DFT-PBE predicts that the (1 1 0) surface of chalcopyrite copper aluminium diselenide (t_film = 8.0 Å) has an EA of 3.9 eV.
PW91 predicts that the (110) surface of ZrTiO4 (space group C2/m) (3.6 Å film) has an EA of 3.7 eV.